First-principles data

Compound & Symmetry & Functional & Result \\
\hline
Mn4CoSb4 & P-6m2 & r2SCAN & D_calc 7.14 g cm⁻³; signed distance to the hull of all other phases (positive above) 50 meV atom⁻¹; cohesive energy 3.26 eV per atom; electronic density of states at the Fermi level N(EF) 0.35 per eV per atom \\
Hf6N & P-31m, no. 162 & r2SCAN & D_calc 13.10 g cm⁻³; signed distance to the hull of all other phases (positive above) 11 meV atom⁻¹; cohesive energy 6.74 eV per atom; electronic density of states at the Fermi level N(EF) 0.66 per eV per atom \\
CoTcSb2O6 & R3, no. 146 & r2SCAN & D_calc 5.13 g cm⁻³; cohesive energy 4.71 eV per atom \\
NaBa11Nd6Zn36 & Imm2, no. 44 & PBEsol & D_calc 6.13 g cm⁻³; electronic density of states at the Fermi level N(EF) 0.64 per eV per atom \\